Simulation summary

Formula	Case	Theory	Remark	Initial-state O 1s core-level shift (CLS) from the mean O binding energy in the defect-free film [eV]	Initial-state oxygen 1s core-electron binding energy minus that of the same atom without the defect [eV]
non-crystalline InGaZnO₄	O atom (bonded to 2 In and 1 Ga; 3.02 Å from the defect) at an O vacancy holding one H (charge -1; as H on metal; the missing O was bonded to 2 Ga and 1 Zn; nearest metals Ga at 1.6 Å, Zn at 1.6 Å, Ga at 1.9 Å, Zn at 3.6 Å and Ga at 3.8 Å)	r²SCAN	not checked against measurements; a learned potential made the glass; metals trap two of the electrons, and in HSE06 such forms are almost never as stable as charge +1; includes a lasting rearrangement of the glass; without the cell's charged background, about 0.2 eV higher per unit of positive charge; with the core hole its sign may differ	-0.41	-0.29